Calculated properties

compound; system; method; remark; result
(101)-oriented α-cristobalite SiO2 with 4.9 × 10¹⁴ surface F atoms/cm²; "Cl atom (bonded to Hf; one of 4 alike) of intact adsorbed HfCl4, surface coverage 0.61 nm⁻²"; r2SCAN ΔSCF on r2SCAN+rVV10 geometries; not checked against measurements; "core-level Cl 2p3/2 binding-energy shift (relative to Cl bonded to Hf in gaseous HfCl4) -0.81 eV; initial-state part of the Cl 2p3/2 shift (relative to Cl bonded to Hf in gaseous HfCl4) -0.28 eV; final-state (screening) part of the Cl 2p3/2 shift (relative to Cl bonded to Hf in gaseous HfCl4) -0.53 eV"
low-density a-InGaZnO4 (4.75 g/cm³) with interstitial H; realization no. 4 of the 168-atom cell; HISS; "a learned potential made the glass; the activation energy is too high, to judge by measurements"; long-range migration barrier from the deepest site (charge +1) 1.69 eV